First-principles data

When Nb_Ti in TiSi2 [P3_212] (1 out of 9) is calculated with r²SCAN, the lattice constant a is 4.718 Å, the unit cell dimension c is 6.561 Å, the average nearest-neighbor distance at the 10-coordinate dopant site is 2.688 Å and the per-atom volume change ΔV/V0 is 0.494 %.
When Pt_Cu (next to 4 Ag, 4 Co and 4 Cu) in CoAgCu3 [I4mm] (1 out of 15) is calculated with GGA-PBEsol, the lattice constant a is 2.623 Å, the unit cell dimension c is 18.09 Å, the average nearest-neighbor distance at the 12-coordinate dopant site is 2.663 Å and the per-atom volume change ΔV/V0 is 1.397 %.
When Ba2PtPd3Ga4 [C222] is calculated with GGA-PBEsol, the lattice constant a is 6.296 Å, the length of lattice vector b is 6.303 Å and the unit cell dimension c is 10.35 Å.
When HfZrCu2Sn4 [P4mm] is calculated with r²SCAN, the lattice constant a is 4.160 Å and the unit cell dimension c is 9.197 Å.
When an atomically thin sheet of CoFCl is calculated with GGA-PBEsol, the lattice constant a is 3.298 Å, the length of lattice vector b is 5.066 Å and the vertical height h between the lowest and highest atoms is 3.120 Å.
We ran r²SCAN on ZrNiGa [P-62m] and found that its lattice constant a is 6.848 Å and its unit cell dimension c is 3.444 Å.
When Sr substituting for La in LaNiO3 [R-3c] (1 in 8) is calculated with r²SCAN, the lattice constant a is 5.443 Å, the unit cell dimension c is 13.08 Å, the average nearest-neighbor distance at the 9-coordinate dopant site is 2.675 Å and the per-atom volume change ΔV/V0 is -0.697 %.
We ran r²SCAN on a sheet of Zr3S5Te and found that its lattice constant a is 12.98 Å, its length of lattice vector b is 22.47 Å and its vertical height h between the lowest and highest atoms is 3.304 Å.